Calculated properties

According to PBE, GdScTe$_{2}$ (space group #166) (uniaxial strain ε = +1.6% along [1$\bar{1}$00]) has a magnetization M of 1.7 Bohr magnetons per atom.

At the r²SCAN level, AgCuMnO$_{3}$ (space group #52) shows a magnetization M of 0.5 Bohr magnetons per atom.

According to r²SCAN, NaCrN$_{2}$ (space group #122) has a magnetization M of 0.2 Bohr magnetons per atom.

According to PBE, Ni$_{3}$Fe (space group #59) has a magnetization M of 1.1 Bohr magnetons per atom. Experimentally, Ni3Fe (Cu3Au type, Pm-3m) has a saturation moment per atom of 1.2 μB (0 K, ordered state).

At the LDA level, Fe$_{2}$CoPt (space group #10) (in the Fe$_{2}$CoNi lattice) shows a magnetization M of 1.6 Bohr magnetons per atom.

According to PBE+U, Gd2Ru2RhAl9 (space group Cmcm) has a magnetization M of 0.0 Bohr magnetons per atom.

At the LDA level, HfO6RuSr2 (space group I4/m) shows a magnetization M of 0.2 Bohr magnetons per atom.

According to LDA, CsCl-type MnPt (remark: not the ground state) has a magnetization M of 2.2 Bohr magnetons per atom.